Computed values

| compound | system | functional | remark | result |
|---|---|---|---|---|
| gaseous 2-C5F8 | name: octafluoro-2-pentyne | binary-encounter-Bethe (BEB) theory on Hartree-Fock orbitals with an ωB97M-V threshold | not checked against measurements | total electron-impact ionization cross section at 200 eV 12.9 Å²; total electron-impact ionization cross section at 500 eV 8.62 Å²; total electron-impact ionization cross section at 1000 eV 5.53 Å² |
| isolated neutral B–Sn atom pair | lowest electronic state found, head-on collision, by centre-of-mass energy | scalar-relativistic CCSD(T) | not checked against measurements | distance of closest approach at 1000 eV 0.399 Å; distance of closest approach at 3000 eV 0.2528 Å |
| gaseous PH3 | name: phosphine | PBE0-D3(BJ)//ωB97X-D3(BJ) | - | vertical ionisation energy (VIE) 10.45 eV |
| Hf-substituted perovskite CaTiO3 (5 Hf on Ti sites per 8 formula units) | one quasi-random cell, stress-free, space group P1, pseudocubic axes a ≤ b ≤ c | LDA | the same calculation in r2SCAN+rVV10 missed its lab check; the cell is polar, so this may be a frozen ferroelectric's response | frequency of the a-polarised soft phonon 93 cm⁻¹; soft-mode frequency ω_s in the b direction 193 cm⁻¹; soft phonon frequency for polarization along c 122 cm⁻¹; soft-mode fraction of the ionic dielectric constant along a 0.12; Δε_soft/ε_ion along b 0.13; Δε_soft/ε_ion along c 0.08 |
| oxidation of the Ge-Si bond in the SiGe cluster model GeH(GeH3)(SiH3)-SiH3 by aqueous peracetic acid | 3 further explicit waters, etchant at 1 mol/L, one-step oxidation | B3LYP-D4/C-PCM | this method missed its lab check; ωB97M-V's barriers for Ge and SiGe are far above those from measured etch rates | Gibbs free energy rise ΔG (25 °C, between the two barrier-defining points of ωB97M-V) 102.4 kJ/mol |
| fluorinated monoclinic HfO2(-111) surface (18.3 F/nm²) | surface Hf atom (bonded to 4 F and 4 O; 2.2 Å below the adsorbate-free surface's top heavy atom; one of 2 alike) beside reacted HfI4 (split into HfI3 (on F) and I (on Hf)), coverage 0.76 per nm² | r2SCAN ΔSCF on r2SCAN+rVV10 geometries | its lab check passed, but had no case like this; the surface is metastable, as it has a lower form; other products may be lower; less sure, as electrons probably drifted into a level that the hole pulls down; less sure for a transition metal in a compound | E_B(Hf 4f7/2) − E_B(substrate Hf 4f7/2) 0.80 eV; Hf 4f7/2 final-state shift vs. the substrate line 0.15 eV |
| polar orthorhombic Hf0.5Zr0.5O2 (space group 29) with cation-site Sc at 6.25% and compensating O vacancies on 1.56% of the O sublattice | (111) film at -3% biaxial strain, one quasi-random Hf15Zr15Sc2O63 cell, lowest unconstrained path found for polarization reversal in 32 formula units | HSE06 on r2SCAN+rVV10 geometries | not checked against measurements; the path passes a structure below both polar states; its saddle is one of uniform reversal | ferroelectric switching barrier 8.1 meV per formula unit |
| aqueous cleavage of the Si-O bond of SiF2-O in the ring SiF2O(SiH2O)3 (a cluster model of SiO2) by HF | 3 further explicit waters, etchant at 1 mol/L, associative path | PBE0-D3(BJ)/SMD//B3LYP-D4 | this method missed its lab check | relative Gibbs energy of intermediate 4 (adduct, 25 °C, separated reactants taken as zero) 40.5 kJ/mol; G_rel of the 4th TS (Si–O bond-breaking step, 25 °C, separated reactants as reference) 47.1 kJ/mol; ΔG_PC relative to isolated reactants (T = 25 °C) 29.4 kJ/mol |
| dissociation step *CNH2 → *NH2 + *C on the (0001) facet of Co | - | harmonic transition-state theory on r2SCAN+rVV10//rev-vdW-DF2 | the same calculation in rev-vdW-DF2 missed its lab check on barriers | log10(k_f/s⁻¹) at 200 °C -6.3; log10(k_f/s⁻¹) at 300 °C -3.1; log10(k_f/s⁻¹) at 400 °C -0.8; log10 of the backward rate constant in site⁻¹ s⁻¹ at 300 °C and unit coverages 2.0 |
| O_i at the Σ17 (1 -5 5)/(-7 -1 1) asymmetric GB of bcc Mo, 61.9° misorientation | site ranked 3 of 60 from the most stable by a learned potential, 0.71 solute atoms per nm² | RPBE | not checked against measurements; the solute changed the boundary's structure | impurity segregation energy from the most stable site in the molybdenum bulk (negative if the impurity is bound) -2.14 eV |
| O vacancy with added N near the amorphous Al2O3/amorphous SiO2 interface | 1.2 Å into the amorphous Al2O3 from interface 1 | HSE06 | one site in one model; this method missed its lab check | isotropic 14N hyperfine splitting constant of the atom bearing the most spin density, in the 0 charge state 23.3 MHz |
| amorphous phase of In-Ga-Zn-O with 5:1:3 cation stoichiometry | In atom (bonded to 4 O; to 5 O without the defect; 3.86 Å from the defect) at an O vacancy holding one H (charge -1; as H on metal; the missing O was bonded to 3 In and 1 Zn; nearest metals In at 1.9 Å, Zn at 2.3 Å, In at 2.3 Å, In at 2.5 Å and In at 3.7 Å) | r2SCAN | such values missed their lab check, which had only other elements; a learned potential made the glass; it may ionize in a larger cell; metals trap two of the electrons, and in HSE06 such forms are almost never as stable as charge +1 | ¹¹⁵In C_Q 285 MHz; quadrupole asymmetry parameter η 0.57 |
| a bilayer of MoSSe (Se-Mo-S from the bottom) on MoSSe (S-Mo-Se from the bottom) in AbA AcA stacking | sites lettered from the bottom, anions in capitals | optB86b-vdW | not checked against measurements; sensitive to the choice of valence shells | ΔE relative to AbA BaB stacking 69.79 meV per unit cell; vdW gap d_vdW (atomic plane to atomic plane) 3.768 Å |
| reaction intermediate of TiBr4 + BCl3 → TiBr3Cl + BBrCl2 (ligand exchange, gas phase) | singlet, with both the old and the new bonds | ωB97X-D3(BJ) | - | B–Br distance (bond formed in the reaction) 2.12 Å; MBO of the B–Br bond that forms in the reaction 0.79 |
| aqueous half-reaction [VOCl2(H2O)3] + H⁺ + e⁻ ⇌ [VCl2(OH)(H2O)3] | - | r2SCAN-D4/SMD//B3LYP-D4 with no outer waters | the same calculation in ωB97M-V/SMD missed its lab check; the method's mean absolute error on like measurements is 0.26 V | standard-state reduction potential referenced to SHE 0.01 V |
| hexagonal gallium(III) nitride | As_N-V_N complex, charge +3, atom: N with 4 Ga at 1.88 to 2.05 Å, 3.2 Å from the defect | HSE06 ΔSCF on r2SCAN geometries | such values missed their lab check | binding-energy shift of the N 1s photoemission peak from its position in the defect-free material 1.39 eV |
| pristine Cu(111) | surface Cu atom (bonded to 9 Cu, and to I of the adsorbate; level with the adsorbate-free surface's top heavy atom; one of 4 alike) beside intact adsorbed SiH2I2, coverage 1.14 per nm² | r2SCAN+rVV10 | partly dissociated, with a bond stretched by over 18%; at best metastable, as a reacted form is lower | lower end of the Cu–Cu bond-length range 2.49 Å; d_max(Cu–Cu) 2.58 Å; bond length between surface Cu and adsorbate I 2.73 Å |
| an O vacancy with added 2 H near the interface of amorphous HfO2 on amorphous In3GaZn2O8 | 2.9 Å into the amorphous In3GaZn2O8 from interface 1 | r2SCAN | one site in one model; the glass itself may hold the carrier; the passivant doesn't stay bonded at the defect; includes a wider rearrangement of the stack; the same calculation in HSE06 missed its lab check | (+4/+2) charge transition level above the VBM of amorphous In3GaZn2O8 1.15 eV |
| gaseous Ir(PH3) | name: (phosphine)iridium | binary-encounter-Bethe (BEB) theory on Hartree-Fock orbitals with an ωB97M-V threshold | not checked against measurements; Hartree-Fock's electronic state may differ from DFT's | total electron-impact ionization cross section at 50 eV 11.9 Å²; total electron-impact ionization cross section at 70 eV 12.1 Å²; total electron-impact ionization cross section at 100 eV 11.4 Å²; total electron-impact ionization cross section at 200 eV 8.82 Å²; total electron-impact ionization cross section at 500 eV 5.09 Å²; total electron-impact ionization cross section at 1000 eV 3.06 Å² |
| a free-standing (001) film of 6 cation layers cut from brookite (Pbca) TiO2 | indexed on a 9.2 × 5.4 × 5.1 Å cell, with 2 × (O replaced by NH) on each face per 50 Å² cell | LDA on r2SCAN+rVV10 geometries | not checked against measurements; these methods wrongly put other TiO2 phases below rutile | energy relative to the bulk rutile (P42/mnm) phase and free NH3 and H2O at 0 K 445.6 meV per cation; excess energy of the underlying bulk polymorph over bulk rutile (P42/mnm) -31.7 meV per cation |
| CH3NCH2 on Si-terminated NiSi2(111) | - | rev-vdW-DF2 | this method missed its lab check on binding energies | ΔG of adsorption at 200 °C and a pressure of 10 Pa, harmonic adsorbate model -0.03 eV; ΔG of adsorption at 300 °C and a pressure of 10 Pa, harmonic adsorbate model 0.24 eV; ΔG of adsorption at 400 °C and a pressure of 10 Pa, harmonic adsorbate model 0.50 eV |
| bare Ru(0001) surface | tricarbonyl(2,3-dimethylbutadiene)ruthenium adsorbed on a full inhibitor layer of (dimethylamino)trimethylsilane (bound by SiMe3(NMe2) → SiC5H14N* + ½ H2; 1.9 per nm²), less one molecule per cell,, 1.57 nm² cell | transition-state theory on r2SCAN+rVV10 | not checked against measurements; with estimated vibrations | Arrhenius parameter E_a of molecular desorption at 250 °C 4.17 eV; log10 of the pre-exponential factor for molecular desorption in s⁻¹ at 250 °C 19.8; log10[k_des,mol (s⁻¹)] at 150 °C -29.9; log10[k_des,mol (s⁻¹)] at 250 °C -20.4; log10[k_des,mol (s⁻¹)] at 350 °C -14.0 |
| polar orthorhombic (Pca21) Hf0.5Zr0.5O2 with Ti on 6.25% of the cation sites | (001) film at -3% biaxial strain, one quasi-random Hf15Zr15Ti2O64 cell, single domain, axis 1 the long one and 3 along the polarization as counted from fluorite | LDA | not checked against measurements; functionals disagree widely | piezoelectric tensor component e33 -0.61 C/m2 |
| unsupported 8-cation-layer ZrO2 (-101) slab cleaved from the monoclinic P21/c phase | with 4 H2O taken up on each face per 35 Å² cell | r2SCAN+rVV10 | not checked against measurements | mean cation Bader charge Q_B in cation layer 1 from the surface, averaged over the upper and lower faces 2.67 e; mean cation Bader charge Q_B in cation layer 2 from the surface, averaged over the upper and lower faces 2.67 e; mean cation Bader charge Q_B in cation layer 3 from the surface, averaged over the upper and lower faces 2.67 e; mean cation Bader charge Q_B in cation layer 4 from the surface, averaged over the upper and lower faces 2.67 e |
| C49 zirconium disilicide | r2SCAN structure, axes c < a < b | r2SCAN + spin-orbit coupling + Boltzmann transport with a constant mean free path | not checked against measurements | orbital magnetoresistance with the field perpendicular to the current (three-axis average, field × mean free path = 100 T nm) 1.7 %; orbital magnetoresistance with the field perpendicular to the current (three-axis average, field × mean free path = 1000 T nm) 48 %; orbital Δρ/ρ (B ∥ I, three-axis average, Bℓ = 100 T nm) 0.92 %; orbital Δρ/ρ (B ∥ I, three-axis average, Bℓ = 1000 T nm) 28 % |
| tetragonal Hf0.5Zr0.5O2 (P42/nmc) with cation sites 6.25% occupied by Al and O sites 1.56% vacant for compensation and 3.12% vacant uncompensated | stress-free, one quasi-random Hf15Zr15Al2O61 cell | HSE06 | not checked against measurements; the cell is held, and may deform if free | tr(ε_∞)/3 4.80 |
| gaseous BClBr2 | name: dibromochloroborane | ωB97X-D3(BJ) | - | Hirshfeld charge q(B) 0.11 e; Hirshfeld charge q(Cl) -0.04 e; net charge on each Br atom from Hirshfeld population analysis -0.04 e |
| Si(111) surface whose outermost atoms are each bonded to one terminal H | ordered monolayer of the alkyne C14H26 (Si-H* + R-C≡CH → Si-CH=CHR*, R = dodecyl) | optB88-vdW on rev-vdW-DF2 geometries | not checked against measurements; a small difference, which magnifies errors | incremental reaction energy per added molecule (3.13 → 3.91 nm⁻², negative if exothermic) -3.9 eV; incremental reaction energy per added molecule (3.91 → 5.21 nm⁻², negative if exothermic) -1.2 eV |
| amorphous Al2O3 with 7.2 OH/nm² | inhibitor layer of pentanenitrile (bound by BuCN + H* → C5H10N*), 1.11 nm² cell, 0.9 molecules per nm² | r2SCAN+rVV10 | one patch of a glass that a learned potential made; sensitive to the site; the slab has a lower form; this layer may not form | top of the occupied states of the slab on the absolute (vacuum) energy scale -6.56 eV; lowest unoccupied state of the slab, referenced to vacuum -2.44 eV |
| amorphous In-Ga-Zn oxide (In:Ga:Zn = 5:1:6) | nearest metal to an H on metal at an O vacancy holding one H (charge -1; with two electrons trapped on metals) | HSE06 ΔSCF on r2SCAN geometries | not checked against measurements; a learned potential made the glass; without the cell's charged background, about 0.2 eV higher per unit of positive charge; most sites may ionize in a larger cell; some sites include a lasting rearrangement of the glass; most sites are probably less stable than at charge +1 | Zn 2p ⟨ΔE_b⟩ over 4 Zn sites (zero at the mean Zn binding energy of the film without defects) 0.10 eV; lowest Zn 2p binding energy shift among 4 Zn sites with respect to the Zn average in the defect-free film -0.10 eV; Zn 2p binding energy minus its mean over Zn atoms in the defect-free film, highest of 4 sites where the atom in question is Zn 0.29 eV |
| anatase TiO2 with 1 Be for Ti and 2 F for O in 8 formula units | lowest arrangement found, stress-free, space group P1, the ideal anatase cell's axes a ≤ b, single domain at 0 K and fixed strain | r2SCAN+rVV10 with PBEsol's Born charges and ε∞ | this method missed its lab check; the cell is polar, so this may be a frozen ferroelectric's response | smallest principal value of the zero-frequency dielectric tensor 21.5; intermediate principal value of the static permittivity tensor 36.8; static dielectric constant κ along the highest-permittivity principal axis 50.0 |
| heterogeneous reaction Ti(CH3)Cl3(gas) + 6 SiHCl3(gas) → TiSi2(solid) + SiCl3CH3(gas) + 3 SiCl4(gas) + 6 HCl(gas) | - | r2SCAN+rVV10//rev-vdW-DF2 | this method missed its lab check, putting depositions too far uphill | electronic contribution to the reaction energy 3.88 eV; reaction free energy at 200 °C with each gas at 1 bar 2.45 eV; reaction free energy at 300 °C with each gas at 1 bar 2.17 eV; reaction free energy at 400 °C with each gas at 1 bar 1.89 eV |